Crystal	Symmetry	System	Functional	Result
monoclinic Pb2YNbO6	C2/m, No. 12	+2.4% biaxial strain in the (001) plane, other dimensions held	GGA-PBEsol	calculated smallest direct gap 2.139 eV
tetragonal MgHg2Be2Se5	I-4m2, No. 119	-	evGW0@r²SCAN	calculated smallest direct gap 1.836 eV
orthorhombic CBr4N2S3	Pna2_1, No. 33	-	LDA	calculated smallest direct gap 1.256 eV
tetragonal AgAlSiTe4	I-4, No. 82	+2.4% uniaxial strain along [001]	B1WC	calculated smallest direct gap 2.439 eV; strain energy 1.731 meV per atom; axial stress under uniaxial loading (tensile positive) 0.836 GPa